Within optB88-vdW//r²SCAN+rVV10, the reaction [C5H7O2]* + Mo(PhEt)2 → [C5H7O2]Mo(PhEt)* + PhEt (Mo(PhEt)2 = bis(ethylbenzene)molybdenum) at a full inhibitor layer of acetylacetone (enol) (bound by Hacac + OH* → C5H7O2* + H2O; 3.6 per nm²), less one molecule per cell, on amorphous Al2O3 surface with an OH density of 7.2 nm⁻² (1.11 nm² cell) (remark: not checked against measurements; a lower path may exist; from a constrained structure, not a true saddle; one patch of a glass that a learned potential made; the slab has a lower form) is found to have a saddle-point energy relative to the isolated reactants of 1.85 eV.
An inhibitor layer of benzenethiol (bound by PhSH → C6H5* + S* + ½ H2) on bare Mo(110) (1.54 nm² cell) was studied in rev-vdW-DF2//r²SCAN+rVV10 (remark: r2SCAN+rVV10 missed its lab check on layers' densities and losses; the first product reacted further; this form may be reached only by further steps), where its stepwise reaction energy per added molecule for a coverage increase from 0 to 0.7 molecules/nm² equals -5.43 eV, its stepwise reaction energy per added molecule for a coverage increase from 0.7 to 1.3 molecules/nm² equals -5.38 eV, its stepwise reaction energy per added molecule for a coverage increase from 1.3 to 2 molecules/nm² equals -4.35 eV and its stepwise reaction energy per added molecule for a coverage increase from 2 to 2.6 molecules/nm² equals -2.93 eV.
Within DD-PBE0 on HSE06 geometries, boron on the silicon site adjacent to the oxygen vacancy (B_Si–V_O) in alpha-quartz SiO2 in No. 154 (charge 0, spin 1/2, about C1 symmetry) is found to have a total boron spin population of 0.02 electrons, a total oxygen spin population of 0.25 electrons and a total silicon spin population of 0.73 electrons.
F in place of O at the head-to-tail 90° domain wall on (101) in tetragonal PbTiO3 (charge +1, defect at (0.5, 0, 0.5) of the non-polar parent's cell, one defect per 89 Å² of wall) was studied in r²SCAN+rVV10 (remark: not checked against measurements; the periodic cell distorts the wall's potential step; uncorrected for its images' field, which can attract the wall; a lower bound), where its overall energy barrier for the domain wall to pass the defect, easier direction equals 0.117 eV and its overall energy barrier for the domain wall to pass the defect, harder direction equals 0.190 eV.
Within RPBE//rev-vdW-DF2, detachment of CO from surface-bound Rh(CO), with both CO and Rh staying adsorbed, on Rh(111) (remark: this method puts whole depositions too far uphill) is found to have a surface reaction energy ΔE, each adsorbate in its own cell of 0.25 eV.
Within a collision-limit estimate on CCSD(T)//PBE0-D3(BJ), the gas-phase reaction Nb(tBu)F4 → NbF4 + tBu (remark: not checked against measurements) is found to have an upper-bound log10 k(p→∞) at 200 °C, with k in s⁻¹ of -3.8, an upper-bound log10 k(p→∞) at 300 °C, with k in s⁻¹ of 0.2 and an upper-bound log10 k(p→∞) at 400 °C, with k in s⁻¹ of 3.0.
Within r²SCAN+rVV10, the reaction Al-O + NH3 → Al-NH2 + H-O of one molecule with one Al-O bond in Zr2Al2O7 (amorphous) (at one 1.85 Å bond picked as typical, with the attacked Al bonded to 6 O, and the leaving O to 2 Al and 1 Zr at angles of 111° and 114° to the bond, with the molecule beside it, before it reacts) (remark: a learned potential made the glass; other bonds change too) is found to have a Bader charge on Al at the site of attack of 2.50 e, a Bader charge of the leaving oxygen of -1.55 e, an AIM charge on the nitrogen atom from the reactant molecule of -1.67 e and a partial charge (Bader) on the transferred H of 0.50 e.
A Si atom (in C3H9Si; bonded to 3 C, and to O of the surface) of reacted SiMe3Cl (split into C3H9Si (on O) and Cl (on In)) on OH-terminated amorphous InGaZnO4 (6.9 OH nm⁻²) (coverage 0.86 per nm²) was studied in PBEsol ΔSCF on r²SCAN+rVV10 geometries (remark: its lab check passed, but had no case like this; one small patch, and a learned potential made the glass; the surface is metastable, as it has a lower form; other products may be lower), where its Si 2p3/2 core-level binding energy (CLBE, from the surface's pre-adsorption vacuum level, aligned to one measured peak) equals 106.06 eV.
Within r2SCAN meta-GGA, oxygen vacancy in amorphous indium–gallium–zinc oxide (In:Ga:Zn atomic ratio 2:1:1) (171-atom sample no. 5) (remark: a learned potential made the glass; not checked against measurements) is found to have an average relative energy across all O sites, each only locally relaxed, with the most stable configuration found as zero, charge +2 of 1.62 eV and a standard deviation of the energy over all oxygen sites, charge +2, each only locally relaxed of 0.69 eV.
Within HSE06 on r²SCAN geometries, an In atom (bonded to 6 O; 3.78 Å from the defect) at interstitial H (charge -1; as a hydroxyl; nearest metals In at 2.5 Å, Zn at 2.7 Å, In at 2.8 Å, In at 2.8 Å and In at 3.1 Å) in non-crystalline In–Ga–Zn oxide with [In]:[Ga]:[Zn] = 2:1:3 (remark: such values missed their lab check, which had only other elements; a learned potential made the glass; it may ionize in a larger cell; metals trap two of the electrons, and in HSE06 such forms are almost never as stable as charge +1; includes a lasting rearrangement of the glass) is found to have a quadrupole coupling constant C_Q of ¹¹⁵In of -185 MHz.
the gas-phase reaction TiCl3(NHiPr) → TiCl3 + NHiPr was studied in PBE0-D3(BJ), where its length of the Ti-N bond to the dissociating ligand before dissociation equals 1.823 Å, its cumulative Wiberg-Mayer bond order of the leaving ligand to the remaining fragment equals 1.24, its compliance-based force constant of the bond that breaks equals 399 N/m, its net charge on the dissociating ligand in the undissociated reactant from Bader analysis equals -0.33 e and its electronic dissociation energy to frozen fragments equals 352 kJ/mol.
Within r²SCAN+rVV10, a free-standing (011) film of 8 cation layers cut from polar orthorhombic (Pca21) HfO2 (polar axis c, with 1 × (O replaced by N on the positive face and H⁺ added on the negative face) per 37 Å² cell) (remark: not checked against measurements) is found to have an effective coordination number in cation layer 7, counted from the positively polarized surface of 6.9 and an effective coordination number in cation layer 8, counted from the positively polarized surface of 5.3.
Within LAK, LaRh2P2 in P4/nmm (r2SCAN structure) is found to have a ρλ along the a axis at constant λ of 15.4 ×10⁻¹⁶ Ω m², a resistivity–mean free path product for transport along c, constant-λ approximation of 38.0 ×10⁻¹⁶ Ω m² and a ρ×λ figure of merit (constant mean free path, from the isotropic average of the conductivity tensor) of 19.3 ×10⁻¹⁶ Ω m².
Within DFT (PBEsol), interstitial C atom at a prismatic edge dislocation with b = 1/3⟨11-20⟩ in Ru in No. 194 (Burgers vector 1/3⟨11-20⟩, line along [0001], glide plane (1-100), one defect per 8.5 Å of line) (remark: the same calculation in r2SCAN missed its lab check in other metals) is found to have a binding energy to the dislocation (positive = attractive) of 1.54 eV.
the gas-phase reaction Ge(acac)2 + H2O → Ge(OH)(acac) + Hacac (acac: acetylacetonato) was studied in ωB97M-V, where its absolute value of the TS imaginary frequency equals 196 cm⁻¹, its O-H distance of the breaking bond at the TS equals 1.389 Å, its Ge-O distance of the breaking bond at the TS equals 3.580 Å, its TS O-H bond distance (bond being made) equals 1.077 Å and its TS Ge-O bond distance (bond being made) equals 1.927 Å.
MgO in the rock-salt structure with Be occupying 4 of the 16 Mg sites in the cell (one quasi-random cell, (111) film clamped to the lattice of TiN, space group P1, pseudocubic axes a ≤ b ≤ c) was studied in DFT (PBEsol) (remark: the same calculation in r2SCAN+rVV10 missed its lab check; for one orientation of the dopants; r2SCAN+rVV10 missed a lab check of how strain shifts anatase's soft mode), where its soft-mode frequency ω_s in the a direction equals 379 cm⁻¹, its b-axis soft-mode frequency equals 379 cm⁻¹, its polar soft-mode frequency ω_SM along c equals 416 cm⁻¹, its fractional soft-mode contribution to ε_ion along a equals 0.11, its soft-mode fraction of the ionic dielectric tensor component ε_ion,bb equals 0.06 and its proportion of the ionic dielectric response along c arising from the soft phonon equals 0.11.